Simulation summary

compound & symmetry & system & functional & remark & result \\
\hline
the reaction ZrF4* + AlCl3* → AlCl3F* + ZrF3* on Al-terminated D023-ZrAl3(110) & - & - & optB88-vdW//rev-vdW-DF2 & the same calculation in rev-vdW-DF2 missed its lab check & E_a relative to separately adsorbed reactants 1.25 eV \\
F diffusion along the coincidence interface of Ir(111) with Ta-terminated WC-type TaN(0001) & - & matched at 16:13 surface cells, rotated by 13.9°, TaN strained by 2.7% and 2.7% & RPBE & the same calculation in r2SCAN missed its lab check; an idealized interface; metastable, as the host can rebuild around the defect & energy of the segregated solute minus that at its most stable site in bulk Ir -3.83 eV \\
reaction MoH2Cp2* → MoH2(Cp)* + (Cp)* on Mo(110) precovered with 11.4 NH per nm² & - & 1.75 nm² cell & harmonic transition-state theory on r2SCAN+rVV10//rev-vdW-DF2 & the same calculation in rev-vdW-DF2 missed its lab check on clean surfaces' barriers; it may split as it lands; may be too fast, as any rise to the separated fragments isn't counted & log₁₀ of the forward rate constant k_f (s⁻¹) at 200 °C -6.6; log₁₀ of the forward rate constant k_f (s⁻¹) at 300 °C -3.3; log₁₀ of the forward rate constant k_f (s⁻¹) at 400 °C -0.9 \\
β-ZrF4(100) with one added ZrF4 unit & - & reaction Zr* + 4 F* + 3 CH3COOH(g) → ZrF(CH3COO)3(g) + 3 HF(g) at the added Zr atom (originally bonded to 6 F), 1.54 nm² cell & ωB97M-V//r2SCAN+rVV10 & r2SCAN+rVV10 missed its lab check on which materials etch & overall energy of reaction per atom etched 2.22 eV \\
the reaction SiHCl3* → SiCl3* + H* on Si-terminated tetragonal MoSi2(112) precovered with 16.9 Si per nm² & - & 1.24 nm² cell & harmonic transition-state theory on optB88-vdW//rev-vdW-DF2 & the same calculation in rev-vdW-DF2 missed its lab check on clean surfaces' barriers; the layer has a lower arrangement that the search missed; the surface itself rearranges; counts from the reactant's rearranged layer; may be too fast, as any rise to the separated fragments isn't counted & common logarithm of the reaction probability per molecule striking the surface from the gas at 300 °C -1.7 \\
gas-phase reaction Al(C2H5)2(NH2) + NH3 → Al(C2H5)(NH2)2 + C2H6 & - & - & transition-state theory with Eckart tunneling on CCSD(T)//ωB97X-D3(BJ) & the same calculation in ωB97M-V missed its lab check on rates & log10 of the high-pressure-limit rate constant (cm³ molecule⁻¹ s⁻¹) at 100 °C -17.9; log10 of the high-pressure-limit rate constant (cm³ molecule⁻¹ s⁻¹) at 200 °C -16.9; log10 of the high-pressure-limit rate constant (cm³ molecule⁻¹ s⁻¹) at 300 °C -16.2; log10 of the high-pressure-limit rate constant (cm³ molecule⁻¹ s⁻¹) at 400 °C -15.6 \\
otherwise H-terminated Ge(110) & - & band of the Ge-P stretch of PH2 bonded to Ge (one mode per cell) at the reacting site after the step PH3(g) → PH2* + H* (at two bonded surface atoms (bare Ge and bare Ge)), 1.4 nm² cell & rev-vdW-DF2 & not checked against measurements; the product may have lower forms & absolute IR intensity A per cell (E-field perpendicular to the surface) 0.8 km/mol \\
m-zirconia & - & complex formed by Zr-site Mg and Zr-site Y, charge 0, spin 1/2, about C1 symmetry, nucleus: Mg with 6 O at 1.98 to 2.30 Å, part of the defect, 2.3 Å from the atom with the most spin & HSE06 & the isotropic part lacks core polarization & isotropic part of the ²⁵Mg hyperfine tensor 0.53 MHz; axial component b of the ²⁵Mg hyperfine tensor (A_∥ = A_iso + 2b) -0.28 MHz \\
amorphous ternary oxide containing indium and zinc in a mole ratio of 2 to 1 & - & In atom (bonded to 5 O at 2.06 to 2.35 Å), defect-free, quenched sample 5 & LAK on r2SCAN geometries & such values missed their lab check, which had only other elements; a learned potential made the glass & ¹¹⁵In quadrupole coupling C_Q (eQV_zz/h) -210 MHz \\
tetragonal zirconium silicate & I4_1/amd & Zr-site C & HSE06 & the host's gap may be too narrow & E(-/0) - E_VBM 4.01 eV; E_CBM - E(-/0) 2.45 eV; E(2-/-) - E_VBM 4.72 eV; E_CBM - E(2-/-) 1.73 eV; E(3-/2-) - E_VBM 5.58 eV; E_CBM - E(3-/2-) 0.88 eV \\
amorphous ternary oxide containing indium and gallium in a mole ratio of 1 to 5 & - & O atom (bonded to 3 Ga; 3.80 Å from the defect) at an O vacancy (charge 0; the missing O was bonded to 4 Ga; nearest metals Ga at 1.5 Å, Ga at 2.0 Å, Ga at 2.3 Å, Ga at 2.4 Å and Ga at 3.3 Å) & r2SCAN & not checked against measurements; a learned potential made the glass; with the core hole its sign may differ & initial-state oxygen 1s core-electron binding energy minus its mean value in the film without defects -0.87 eV; initial-state O 1s core-level binding energy shift relative to the same atom in the defect-free structure 0.11 eV \\
HfZrO4 & Pc & Co on Hf's site, polar orthorhombic phase, Hf and Zr in alternate (001) planes, charge -2, spin 3/2, about C1 symmetry, nucleus: Co with 6 O at 2.08 to 2.28 Å, part of the defect and with the most spin & PBEsol on HSE06 geometries & - & net spin within the atom's Voronoi cell 2.605 electrons \\
cubic scandium trialuminide & Pm-3m & interstitial H atom & PBEsol & not checked against measurements & defect formation energy relative to the lowest-energy H site at the Al-rich limit where a native defect becomes spontaneous 0.15 eV \\
β-Si3N4 & P63/m & As on Si's site, charge -3, As relaxed off the site, like an interstitial beside a vacancy, no free-carrier scattering, 1e20 defects/cm³, averaged over directions & HSE06 (partly with r2SCAN force constants) + T-matrix and Boltzmann transport & the same calculation in r2SCAN missed its lab check on dopants that give free carriers; the defect's scattering is probably a little low; this method makes the pure crystal's conductivity far too high & defect-induced thermal resistivity at 300 K 11 m K/kW \\
amorphous ternary oxide containing gallium and zinc in a mole ratio of 1 to 2 & - & O atom (of those within 4 Å) whose 1s level changes most at an O vacancy holding one H (charge -1; with two electrons trapped on metals) & LAK ΔSCF on r2SCAN geometries & not checked against measurements; a learned potential made the glass; some sites may ionize in a larger cell; some sites include a lasting rearrangement of the glass; most sites are probably less stable than at charge +1 & O 1s ΔBE spread (1σ over 23 sites) 0.35 eV \\
amorphous InGaZnO_x (In/Ga/Zn molar ratio 3/2/1) & - & Ga atom (bonded to 4 O at 1.82 to 1.92 Å), defect-free, quenched sample 7 & LAK on r2SCAN geometries & such values missed their lab check; a learned potential made the glass & ⁷¹Ga C_Q 20.5 MHz \\